DFT results

r2SCAN predicts that the (100) surface of FeAsO4 (Pmn21) (8.7 Å film) (remark: not the ground state) has a surface energy γ of 0.7 J/m2.
r2SCAN predicts that a (11-20)-oriented surface of ScYCS (P63mc) (3.5 Å thick film) has a surface energy γ of 1.2 J/m2.
PBEsol predicts that the (11-20) surface of CaMgAu2 (R-3m) (7.0 Å film) has a surface energy γ of 0.9 J/m2.
PBEsol predicts that a (11-20)-oriented surface of PtCoGe4 (R-3m) (6.1 Å thick film) has a surface energy γ of 1.1 J/m2.
r2SCAN+SOC predicts that a (110)-oriented surface of NbTi (P4/mmm) (14.5 Å thick film) has a surface energy γ of 2.1 J/m2.
PET-OMAD-S (machine-learned potential) predicts that the (110) surface of BaCrO4 (I41/amd) (11.1 Å film) has a surface energy γ of 0.3 J/m2.
PBEsol predicts that a (10-10)-oriented surface of MoVSi (P-62m) (11.5 Å thick film) has a surface energy γ of 2.8 J/m2.
SevenNet-l3i5 (machine-learned potential) predicts that a (110)-oriented surface of NiCrN2 (I-42d) (9.1 Å thick film) has a surface energy γ of 1.1 J/m2.
r2SCAN+rVV10 predicts that a (001)-oriented surface of CuAu2 (I4/mmm) (17.2 Å thick film) (remark: doubtful: it includes the strain energy of another functional's geometry) has a surface energy γ of 1.1 J/m2.
PBEsol gives a (110)-oriented surface of Ni3Cs2S4 (Fmmm) (10.1 Å thick film) a surface energy γ of 0.8 J/m2.
r2SCAN gives a (100)-oriented surface of CuFrO (Cmcm) (6.1 Å thick film) a surface energy γ of 0.2 J/m2.
LDA gives a (001)-oriented surface of CuZr8 (I4/mmm) (8.4 Å thick film) (remark: doubtful: it includes the strain energy of another functional's geometry) a surface energy γ of 1.8 J/m2.
HSE06 predicts that a (110)-oriented surface of PtSrRa2O6 (Fm-3m) (6.1 Å thick film) (remark: doubtful: it includes the strain energy of another functional's geometry) has a surface energy γ of 0.7 J/m2.
r2SCAN predicts that a (10-10)-oriented surface of Au2YMg (P63/mmc) (8.0 Å thick film) has a surface energy γ of 1.4 J/m2.
MACE-MPA-0 (machine-learned potential) predicts that a (10-10)-oriented surface of Mg2Ge (P-62m) (18.5 Å thick film) has a surface energy γ of 0.7 J/m2.
HSE06 gives a (001)-oriented surface of VCa3N3 (Cmcm) (12.5 Å thick film) a surface energy γ of 0.9 J/m2.
EAM (force field) gives a (0001)-oriented surface of NiPd3 (P63/mmc) (6.6 Å thick film) a surface energy γ of 1.5 J/m2.
r2SCAN predicts that a (0001)-oriented surface of low quartz (SiO2) (9.1 Å thick film) has a surface energy γ of 2.6 J/m2. As measured, SiO2 (quartz, P3121) has a mean surface energy of 0.78 J/m² (powder).
HSE06 gives a (110)-oriented surface of BiAu3Mg2 (P4/mmm) (4.7 Å thick film) (remark: doubtful: it includes the strain energy of another functional's geometry) a surface energy γ of 0.6 J/m2.
PBEsol predicts that the (11-20) surface of Zr4C2SbS (P-6m2) (8.5 Å film) has a surface energy γ of 2.1 J/m2.
MACE-MPA-0 (machine-learned potential) gives a (010)-oriented surface of SnZnSc (Pnma) (6.4 Å thick film) a surface energy γ of 0.8 J/m2.
LDA gives a (001)-oriented surface of Ga2Ru (Fddd) (6.5 Å thick film) (remark: doubtful: it includes the strain energy of another functional's geometry) a surface energy γ of 2.1 J/m2.
PBEsol gives a (001)-oriented surface of MoCuO4-III (5.8 Å thick film) (remark: not the ground state) a surface energy γ of 0.3 J/m2.
r2SCAN gives a (100)-oriented surface of Al2MgGeN4 (I-42m) (9.0 Å thick film) a surface energy γ of 3.8 J/m2.